Mg-Ru-In compound Mg8RuIn2 (space group Immm) | DFT (r2SCAN) | ε1 at 633 nm -4.6 | imaginary part of the relative permittivity at 633 nm 29
C15b LaMgNi4 | DFT (r2SCAN) | ε1 at 633 nm -9.0 | imaginary part of the relative permittivity at 633 nm 20
Y-Pt-In compound YPt2In7 (space group I4/mmm) | DFT (r2SCAN) | ε1 at 633 nm -6.2 | imaginary part of the relative permittivity at 633 nm 20
Ag-Au-Zn compound AgAu2Zn2 (space group P4/mbm) | DFT (r2SCAN) | ε1 at 633 nm -17 | imaginary part of the relative permittivity at 633 nm 20